Calculated properties

Ba2BiSbI2 [P-4m2] / r²SCAN+rVV10 / field gradient Vzz at Bi -144.61 10²¹ V/m² / asymmetry η of the gradient at Bi 0.00 / frequency of ²⁰⁹Bi's highest NQR line 245.9 MHz